First-principles data

α-phase AlF3(11-20), reaction Al* + F* + Al(CH3)3(g) → Al(CH3)* + AlF(CH3)2(g) at a top Al atom (originally bonded to 5 F), cell area 1.39 nm² by r²SCAN+rVV10 (remark: not checked against measurements) => reaction energy of the ligand's uptake -0.29 eV
fluorinated α-Al2O3(0001), with 15.3 F per nm², reaction Al(HCOO)* + F* + HCOOH(g) → Al(HCOO)2* + HF(g) at a top Al atom (originally bonded to 3 O and 3 F), 1.37 nm² cell by r²SCAN+rVV10 (remark: not checked against measurements) => reaction energy of the ligand's uptake 0.69 eV
chlorinated monoclinic HfO2(-111) surface at a Cl coverage of 9.2 nm⁻², reaction Hf(C2H5)3* + Cl* + C2H6(g) → Hf(C2H5)4* + HCl(g) at a top Hf atom (originally bonded to 4 O and 3 Cl), cell area 1.31 nm² by HSE06-D3(BJ)//r²SCAN+rVV10 (remark: not checked against measurements; includes the strain of a crowded layer; may include a rearrangement of the surface) => reaction energy of the ligand's uptake 2.61 eV